orthorhombic ordered W0.25Mo0.75S0.5Te1.5 (space group No. 44) (biaxially strained by +0.5% in the (010) plane) was studied in rev-vdW-DF2, where its electron effective mass m* equals 0.65 m_e. tetragonal PbLaN (space group No. 129) was studied in SevenNet-0 (machine-learned potential), where its VRH shear modulus G equals 8.01 GPa, its Young's modulus (Voigt–Reuss–Hill average) equals 21.44 GPa, its second-order elastic constant C11 equals 36.37 GPa, its second-order elastic constant C12 equals 24.86 GPa, its second-order elastic constant C13 equals 13.51 GPa and its second-order elastic constant C33 equals 28.53 GPa. Mg2Pt5P2 (space group P4/mmm) was studied in vdW-DF3-opt2, where its average DOS within approximately ±0.2 eV of the Fermi level equals 0.218 states/eV per atom. Within SCAN+rVV10, NaAuC2 (space group P4/mmm) (-1% biaxial strain in the (001) plane) is found to have a strain energy per atom of 0.670 meV per atom and a mean in-plane stress (negative in compression) of -0.339 GPa. tetragonal WIrNi2 (space group No. 139) (lattice parameters set to WCoNi2 values) was studied in DFT (PBEsol), where its magnetization M equals 0.00 μ_B/atom. Within PET-OMAD-S (machine-learned potential), cubic Ir7In (space group No. 225) is found to have an average volume per atom of 14.6 Å³ per atom. Within r2SCAN+rVV10, hexagonal Ge2Bi2Te5 (biaxially strained by -0.8% in the (0001) plane) is found to have an electron effective mass m* of 0.11 m_e. NaCuI6 (space group P-1) was studied in DFT (PBEsol), where its wavenumber of the lowest-lying optical phonon at the Brillouin zone centre (negative if imaginary) equals 15.75 cm-1. NaLiGeTeO6 (space group R3) was studied in HSE06 hybrid DFT, where its average volume per atom equals 11.8 Å³ per atom. Within r2SCAN meta-GGA, NaSr2Fe2N3 (space group Cc) is found to have a magnetization M of 0.00 μ_B/atom. tetragonal VPd6In (space group No. 123) was studied in TM, where its theoretical energy band gap equals 0.00 eV. tetragonal Ti6NbWFe4 (space group No. 139) was studied in DFT-LDA, where its average DOS within approximately ±0.4 eV of the Fermi level equals 0.776 states/eV per atom.